DFT results

optB86b-vdW run on Sr2CrO2Cl2 in I4/mmm, no. 139 (remark: not the ground state) finished: magnetic moment per atom = 0.57 μ_B/atom
HSE06 run on TaFe4Pd in F-43m, no. 216 finished: magnetic moment per atom = 1.70 μ_B/atom
PBEsol run on VGaF6 in R-3, no. 148, at the lattice parameters of NiGaF6 finished: magnetic moment per atom = 0.25 μ_B/atom
r2SCAN+SOC run on MnFe2ZnN in P4/mmm finished: magnetic moment per atom = 1.62 μ_B/atom
PBEsol run on RbFe2As2 in I4/mmm finished: magnetic moment per atom = 0.29 μ_B/atom
LDA run on paramontroseite vanadium dioxide, +3.6% [001]/[100] shear strain finished: magnetic moment per atom = 0.33 μ_B/atom
optB86b-vdW run on LiNiO2 in P21/c finished: magnetic moment per atom = 0.25 μ_B/atom
PBEsol run on BaMnSO in P21/m, no. 11, (010) plane strained biaxially by +2%, remaining dimensions unchanged (remark: doubtful: it relaxed to a cell whose proportions differ from the given one's by over 8%) finished: magnetic moment per atom = 0.00 μ_B/atom
SCAN+rVV10 run on BaMn2Sn2 in I4/mmm, no. 139 finished: magnetic moment per atom = 0.00 μ_B/atom
LDA run on SrMn2Bi2 in P-3m1 (remark: not the ground state) finished: magnetic moment per atom = 1.82 μ_B/atom
HSE12s run on TiCu3 in Pm-3m, no. 221 finished: magnetic moment per atom = 0.61 μ_B/atom
PBEsol run on LaCoZnGa2 in I-4m2 finished: magnetic moment per atom = 0.22 μ_B/atom
PBEsol run on FeNi2Se4 in C2/m, no. 12 (remark: doubtful: it relaxed to a cell whose proportions differ from the given one's by over 8%) finished: magnetic moment per atom = 0.09 μ_B/atom
TM run on Fe3GaSi2 in P6/mmm, no. 191, (0001) plane strained biaxially by +1.6%, remaining dimensions unchanged finished: magnetic moment per atom = 0.00 μ_B/atom
optB86b-vdW run on PtFe2Ni in R-3m, no. 166 finished: magnetic moment per atom = 1.58 μ_B/atom
LDA run on CoCuPd8 in Cmmm, no. 65, under an applied pressure of 3 GPa finished: magnetic moment per atom = 0.39 μ_B/atom